Calculated properties

We ran DFT (LDA) on Pb4CdTe2Se3 (Cm) (remark: doubtful: it includes the strain energy of another functional's geometry) and found that its Pb<sub>4</sub>CdTe<sub>5</sub>–Pb<sub>4</sub>CdSe<sub>5</sub> mixing energy (I4/m endmembers as reference) is 20.21 meV atom⁻¹.

We ran DFT-HSE06 on Pb<sub>4</sub>CdTe<sub>3</sub>Se<sub>2</sub> (No. 12) (remark: doubtful: the cell and its end members may not have kept one structure) and found that its Pb<sub>4</sub>CdTe<sub>5</sub>–Pb<sub>4</sub>CdSe<sub>5</sub> mixing energy (I4/m endmembers as reference) is 17.44 meV atom⁻¹.